Calculated properties

CdIn₂Se₂Te₂ (C2) by DFT (LDA) → theoretical band gap 0.57 eV